First-principles data

- Sr2AuGa3 (space group No. 187): SevenNet-0 (machine-learned potential) mean atomic volume 26.4 Å³ per atom